DFT results

crystal & symmetry & system & method & remark & result \\
\hline
diamond cubic Si & Fd-3m & interstitial Fe, charge +1, spin 3/2, about C3v symmetry, nucleus: Si with 4 Si at 2.36 to 2.42 Å and 1 Fe at 2.70 Å, 2.7 Å from the atom with the most spin, mean of 3 alike & r²SCAN on HSE06 geometries & - & net spin on the atom (in its Voronoi cell) 0.018 electrons \\
bixbyite In$_2$O$_3$ & - & chromium atom occupying an indium lattice site, charge +1, spin 1, on the In site with 6 O at a mean 2.19 Å, about C2 symmetry, nucleus: In with 6 O at 2.13 to 2.26 Å, 3.33 Å from the atom with the most spin, mean of 2 alike & DD-PBE0 on HSE06 geometries & - & net spin on the atom (in its Voronoi cell) 0.005 electrons \\
4H-SiC & P6$_3$mc & nitrogen atom occupying a carbon lattice site paired with hydrogen in an interstitial position, 4H polytype, charge +1, spin 1/2, on the quasi-cubic site of C, about Cs symmetry, nucleus: Si with 4 C at 1.88 to 1.90 Å, 3.94 Å from the atom with the most spin, mean of 2 alike & HSE06 & this charge is never the stable one & net spin on the atom (in its Voronoi cell) 0.021 electrons; net s spin on the atom (in its PAW sphere) 0.004 electrons; net p spin on the atom (in its PAW sphere) 0.011 electrons; net d spin on the atom (in its PAW sphere) 0.002 electrons \\
Ge & - & single vacancy paired with a single vacancy, at the measured lattice, charge -1, spin 1/2, about Cs symmetry, nucleus: Ge with 4 Ge at 2.45 to 2.50 Å, 2.5 Å from the atom with the most spin, mean of 2 alike, the lower in isotropic coupling's size of 2 such & PBEsol on HSE06 geometries & this charge is never the stable one; another electronic state than HSE06's; may be spin-contaminated & net spin on the atom (in its Voronoi cell) 0.012 electrons \\
cubic Y$_2$O$_3$ & - & nitrogen atom occupying an oxygen lattice site, charge 0, spin 1/2, about C1 symmetry, nucleus: Y with 5 O at 2.26 to 2.32 Å and 1 N at 2.29 Å, 2.29 Å from the atom with the most spin & DD-PBE0 on HSE06 geometries & - & net spin on the atom (in its Voronoi cell) -0.006 electrons \\
ordered Hf$_{0.5}$Zr$_{0.5}$O$_2$ & Pc & titanium atom occupying a hafnium lattice site, polar orthorhombic phase, Hf and Zr in alternate (001) planes, charge -2, spin 1, about C1 symmetry, nucleus: Hf with 7 O at 2.06 to 2.23 Å, 3.46 Å from the atom with the most spin & HSE06 & - & net spin on the atom (in its Voronoi cell) 0.007 electrons; net d spin on the atom (in its PAW sphere) 0.006 electrons \\
β-Si3N4 & P63/m & interstitial Fe, charge +1, spin 3/2, about S6 symmetry, nucleus: Si with 4 N at 1.72 to 1.75 Å, 2.8 Å from the atom with the most spin, mean of 6 alike & DD-PBE0 on HSE06 geometries & - & net spin on the atom (in its Voronoi cell) -0.006 electrons \\
InGaZnO4 & P2/m & Ir on Ga's site, Ga and Zn ordered in rows, charge +3, spin 1/2, about Cs symmetry, nucleus: Ir with 5 O at 1.79 to 2.04 Å, part of the defect and with the most spin & HSE06 & - & net spin on the atom (in its Voronoi cell) 0.508 electrons; net s spin on the atom (in its PAW sphere) 0.029 electrons; net p spin on the atom (in its PAW sphere) 0.002 electrons; net d spin on the atom (in its PAW sphere) 0.511 electrons \\
GaP & - & vacancy on the phosphorus sublattice, charge 0, spin 1/2, about Cs symmetry, nucleus: P with 4 Ga at 2.35 to 2.37 Å, 2.35 Å from the atom with the most spin, mean of 2 alike & r²SCAN on HSE06 geometries & this charge is never the stable one & net spin on the atom (in its Voronoi cell) 0.040 electrons \\
sinoite (Si$_2$N$_2$O) & - & titanium atom occupying a silicon lattice site, charge -1, spin 1/2, about C1 symmetry, nucleus: Si with 1 O at 1.64 Å and 3 N at 1.67 to 1.75 Å, 2.99 Å from the atom with the most spin & HSE06 & - & net spin on the atom (in its Voronoi cell) 0.005 electrons; net s spin on the atom (in its PAW sphere) 0.002 electrons; net p spin on the atom (in its PAW sphere) 0.002 electrons \\
alpha-quartz SiO$_2$ & P3$_2$21 & carbon atom occupying a silicon lattice site paired with an oxygen interstitial, charge +1, spin 1/2, about C1 symmetry, nucleus: C with 3 O at 1.27 to 1.28 Å, part of the defect, 3.01 Å from the atom with the most spin & r²SCAN on HSE06 geometries & - & net spin on the atom (in its Voronoi cell) -0.002 electrons \\
rutile SnO2 & P42/mnm & N on O's site next to interstitial H, charge +1, spin 1/2, about Cs symmetry, nucleus: Sn with 5 O at 2.02 to 2.24 Å and 1 N at 2.10 Å, 2.1 Å from the atom with the most spin, mean of 2 alike & PBEsol on HSE06 geometries & a lower, rearranged state exists & net spin on the atom (in its Voronoi cell) -0.005 electrons \\
baddeleyite-type HfO$_2$ & - & hafnium interstitial, charge +1, spin 1/2, about C1 symmetry, nucleus: Hf with 7 O at 2.11 to 2.26 Å and 1 Hf at 2.72 Å, 2.72 Å from the atom with the most spin & PBEsol on HSE06 geometries & - & net spin on the atom (in its Voronoi cell) 0.208 electrons \\
monoclinic ZrO2 & P21/c & F on O's site next to a vacancy of O, charge 0, spin 1/2, on the O site with 4 Zr at a mean 2.21 Å and the O site with 3 Zr at a mean 2.09 Å, about C1 symmetry, nucleus: Zr with 6 O at 2.06 to 2.26 Å, 3.34 Å from the atom with the most spin & HSE06 & - & net spin on the atom (in its Voronoi cell) 0.081 electrons; net s spin on the atom (in its PAW sphere) 0.008 electrons; net p spin on the atom (in its PAW sphere) 0.002 electrons; net d spin on the atom (in its PAW sphere) 0.044 electrons \\
zinc-blende SiGe & F-43m & interstitial Si, an ordered alloy, charge -1, spin 1/2, about C1 symmetry, nucleus: Si with 1 Si at 2.35 Å and 3 Ge at 2.41 Å, 4.34 Å from the atom with the most spin & r²SCAN on HSE06 geometries & the state is in doubt; probably depends on the cell's size & net spin on the atom (in its Voronoi cell) 0.037 electrons \\
C & Fd-3m & F on C's site, charge -1, spin 1, about C3v symmetry, nucleus: F with 1 C at 1.33 Å, part of the defect, 2.02 Å from the atom with the most spin & HSE06 & - & net spin on the atom (in its Voronoi cell) 0.128 electrons; net s spin on the atom (in its PAW sphere) -0.001 electrons; net p spin on the atom (in its PAW sphere) 0.101 electrons \\